[r2SCAN meta-GGA] Li3Cr2PuS6 [C2/m]: minimum chromium–sulfur bond distance d_min = 2.46 angstrom, minimum lithium–sulfur bond distance d_min = 2.48 angstrom, minimum plutonium–sulfur bond distance d_min = 2.72 angstrom
[r2SCAN meta-GGA] ZnPtCa [Pnma, orthorhombic]: minimum platinum–zinc bond distance d_min = 2.60 angstrom, minimum calcium–platinum bond distance d_min = 2.98 angstrom
[r2SCAN meta-GGA] RuPdTe₄ [P2₁/c, monoclinic]: minimum ruthenium–tellurium bond distance d_min = 2.64 angstrom, minimum palladium–tellurium bond distance d_min = 2.75 angstrom
[r2SCAN meta-GGA] Sn₂Ag₃La₂ [C2/m, monoclinic]: shortest Ag–Ag distance = 2.78 angstrom, minimum silver–tin bond distance d_min = 2.87 angstrom, minimum lanthanum–silver bond distance d_min = 3.20 angstrom
[r2SCAN meta-GGA] ZnCu₂Pd₃ [P4/mmm, tetragonal]: minimum palladium–copper bond distance d_min = 2.57 angstrom, minimum palladium–zinc bond distance d_min = 2.60 angstrom
[r2SCAN meta-GGA] NpPb₃Li₂S₆ [C2/m, monoclinic]: minimum lithium–sulfur bond distance d_min = 2.67 angstrom, minimum neptunium–sulfur bond distance d_min = 2.70 angstrom, minimum lead–sulfur bond distance d_min = 2.87 angstrom
[r2SCAN meta-GGA] Al₂InY₅ [I4/mcm, tetragonal]: shortest Al–Al distance = 2.71 angstrom, minimum yttrium–aluminum bond distance d_min = 3.11 angstrom, minimum yttrium–indium bond distance d_min = 3.30 angstrom
[r2SCAN meta-GGA] Sr2Ag4Zn5 [Fmmm]: minimum silver–zinc bond distance d_min = 2.65 angstrom, minimum strontium–silver bond distance d_min = 3.20 angstrom
[r2SCAN meta-GGA] IrHg₂Na₃O₆ [C2/m, monoclinic]: minimum iridium–oxygen bond distance d_min = 1.96 angstrom, minimum sodium–oxygen bond distance d_min = 2.31 angstrom, minimum mercury–oxygen bond distance d_min = 2.35 angstrom
[r2SCAN meta-GGA] PdRu₂Sc₃ [P4/mmm, tetragonal]: minimum scandium–ruthenium bond distance d_min = 2.72 angstrom, minimum scandium–palladium bond distance d_min = 2.85 angstrom
[r2SCAN meta-GGA] UCsBS₄ [P2₁/m, monoclinic]: minimum boron–sulfur bond distance d_min = 1.93 angstrom, minimum uranium–sulfur bond distance d_min = 2.66 angstrom, minimum cesium–sulfur bond distance d_min = 3.46 angstrom
[r2SCAN meta-GGA] HfTiNbPt [P4mm]: minimum titanium–niobium bond distance d_min = 2.80 angstrom, minimum titanium–platinum bond distance d_min = 2.80 angstrom, minimum hafnium–platinum bond distance d_min = 2.84 angstrom
[r2SCAN meta-GGA] Ga₂Zn₄Mg₃ [C2/m, monoclinic]: shortest Zn–Zn distance = 2.48 angstrom, minimum zinc–gallium bond distance d_min = 2.52 angstrom, minimum magnesium–zinc bond distance d_min = 2.83 angstrom
[r2SCAN meta-GGA] Hf2ZrTaN [P4/mmm]: minimum hafnium–nitrogen bond distance d_min = 2.21 angstrom, minimum zirconium–nitrogen bond distance d_min = 2.27 angstrom, minimum zirconium–tantalum bond distance d_min = 3.13 angstrom
[r2SCAN meta-GGA] HgCuCs₂F₆ [I4/mmm, tetragonal]: minimum copper–fluorine bond distance d_min = 1.91 angstrom, minimum mercury–fluorine bond distance d_min = 2.08 angstrom, minimum cesium–fluorine bond distance d_min = 3.12 angstrom
[r2SCAN meta-GGA] Au₂Cu₃La₃ [Cmcm, orthorhombic]: shortest Cu–Cu distance = 2.44 angstrom, minimum copper–gold bond distance d_min = 2.63 angstrom, minimum lanthanum–copper bond distance d_min = 3.08 angstrom
[r²SCAN+U] Cu2Fe3Nb(PO4)6 [P1]: minimum phosphorus–oxygen bond distance d_min = 1.50 angstrom, minimum iron–oxygen bond distance d_min = 1.91 angstrom, minimum niobium–oxygen bond distance d_min = 1.91 angstrom, minimum copper–oxygen bond distance d_min = 1.99 angstrom
[r2SCAN meta-GGA] Y3CrAl3Ge2 [P-62m]: minimum chromium–aluminum bond distance d_min = 2.70 angstrom, minimum aluminum–germanium bond distance d_min = 2.73 angstrom, minimum yttrium–chromium bond distance d_min = 2.89 angstrom
[r²SCAN+rVV10] NpYLi₂Cl₈ [P2/m, monoclinic]: minimum lithium–chlorine bond distance d_min = 2.60 angstrom, minimum yttrium–chlorine bond distance d_min = 2.61 angstrom, minimum neptunium–chlorine bond distance d_min = 2.69 angstrom
[r²SCAN+rVV10] RbCsTe₅ [Cm, monoclinic]: shortest Te–Te distance = 2.79 angstrom, minimum rubidium–tellurium bond distance d_min = 3.77 angstrom, minimum cesium–tellurium bond distance d_min = 3.79 angstrom
[r²SCAN+rVV10] PdFeTe₄ [P2/m, monoclinic]: minimum iron–tellurium bond distance d_min = 2.64 angstrom, minimum palladium–tellurium bond distance d_min = 2.70 angstrom
[r²SCAN+rVV10] NbTlLiCl₆ [P3̄1c, trigonal]: minimum niobium–chlorine bond distance d_min = 2.43 angstrom, minimum lithium–chlorine bond distance d_min = 2.52 angstrom, minimum thallium–chlorine bond distance d_min = 3.12 angstrom
[r²SCAN+rVV10] AuYBaSe₂S [Cmcm, orthorhombic]: minimum gold–sulfur bond distance d_min = 2.55 angstrom, minimum gold–selenium bond distance d_min = 2.59 angstrom, minimum yttrium–sulfur bond distance d_min = 2.80 angstrom, minimum barium–sulfur bond distance d_min = 3.14 angstrom
[r2SCAN meta-GGA] Al₃NiCo₂ [P4/mmm, tetragonal]: minimum cobalt–aluminum bond distance d_min = 2.45 angstrom, minimum nickel–aluminum bond distance d_min = 2.48 angstrom
[r²SCAN+rVV10] C14H8ClCrHgNO3 [P21]: minimum hydrogen–carbon bond distance d_min = 1.08 angstrom, minimum carbon–oxygen bond distance d_min = 1.16 angstrom, minimum nitrogen–carbon bond distance d_min = 1.33 angstrom, shortest C–C distance = 1.39 angstrom, minimum chromium–carbon bond distance d_min = 1.81 angstrom, minimum mercury–carbon bond distance d_min = 2.07 angstrom
[r2SCAN meta-GGA] Pt₉Ta₂Sc [P4/mmm, tetragonal]: minimum tantalum–platinum bond distance d_min = 2.74 angstrom, shortest Pt–Pt distance = 2.78 angstrom, minimum scandium–platinum bond distance d_min = 2.81 angstrom
[r2SCAN meta-GGA] K2HfOsO6 [Fm-3m]: minimum osmium–oxygen bond distance d_min = 1.92 angstrom, minimum hafnium–oxygen bond distance d_min = 2.08 angstrom, minimum potassium–oxygen bond distance d_min = 2.82 angstrom
[r²SCAN+rVV10] SrCsAs [Pnma, orthorhombic]: minimum strontium–arsenic bond distance d_min = 3.14 angstrom, minimum cesium–arsenic bond distance d_min = 3.69 angstrom
[r2SCAN meta-GGA] Heusler InAu₂Dy: minimum gold–indium bond distance d_min = 3.00 angstrom, minimum dysprosium–gold bond distance d_min = 3.00 angstrom
[r²SCAN+rVV10] Rb2TlSbCl6 [P21/c]: minimum antimony–chlorine bond distance d_min = 2.65 angstrom, minimum thallium–chlorine bond distance d_min = 3.06 angstrom, minimum rubidium–chlorine bond distance d_min = 3.25 angstrom
[r2SCAN meta-GGA] Sc₂Ra₂O₅ [Pbam, orthorhombic]: minimum scandium–oxygen bond distance d_min = 1.97 angstrom, minimum radium–oxygen bond distance d_min = 2.79 angstrom
[r²SCAN+rVV10] Mn2VSe3 [P21/m]: minimum manganese–selenium bond distance d_min = 2.48 angstrom, minimum vanadium–selenium bond distance d_min = 2.58 angstrom